r²SCAN predicts that Al3 Fe1 Zr4 (P1) has a maximum magnetic moment on an individual atom of 2.68 μB, a μ0M of 0.00 T, an abs((N_↑ − N_↓)/(N_↑ + N_↓)) at EF of 0.0 % and an energetic preference for ferromagnetism over the lowest-lying alternative ordering of -37 meV per magnetic atom. r2SCAN+rVV10 gives At2 C1 Y2 (R-3m) an interlayer sliding barrier of 1.04 meV Å⁻². r²SCAN predicts that H in an interstitial position in monoclinic GdAB (C2) has a binding energy of a single interstitial H atom of -3.06 eV, a lattice volume expansion due to a single hydrogen interstitial of 2.7 Å^3 and a M_tot(host cell + one H atom) − M_tot(host cell) of -1 μB. a learned potential, on slabs that it relaxed and DFT didn't predicts that gadolinium oxyselenide (P-3m1) (face: (0 0 1)) has a Wulff-averaged surface energy from slabs optimized by a machine learning interatomic potential without DFT relaxation of 0.86 J m⁻², an area fraction of the dominant facet family in the Wulff shape (MLIP-relaxed slabs, no DFT relaxation) of 92 %, a flatness of the Wulff polyhedron based on surface slabs relaxed only with a machine-learned force field of 1, a Wulff shape elongation (MLIP-relaxed slabs, no DFT relaxation) of 1.23, an equilibrium morphology sphericity (slabs optimised by ML potential, not by DFT) of 0.83 and a Wulff area fraction of {001} from slabs relaxed with a machine-learned potential and not with DFT of 8 %. r²SCAN predicts that O6 Sb2 W1 (P21/c) has a volumetric mass density of 6.87 g/cc, a formation energy with respect to competing phases of 12 meV atom⁻¹ and a cohesion energy of 5.16 eV atom⁻¹. In experiments on O6 Sb2 W1 (tungstibite, P21212), the density is 6.9 g/cm³ (single crystal). r²SCAN predicts that B20 rhenium monosilicide has a magnetization M of 0.00 μB per atom. PBEsol against the same structure predicts that Ba(OH)2 (C2) (compare: structure) has a PBEsol total energy minus that of the lower structure in the attempt's report of 24 meV atom⁻¹. RPBE predicts that the (011) trinickel boride surface (Pnma) has a DFT-RPBE adsorption energy E_ads of C of 2.10 eV, a DFT-RPBE adsorption energy E_ads of O of -0.11 eV and a RPBE adsorption energy of C relative to that of O of 2.21 eV.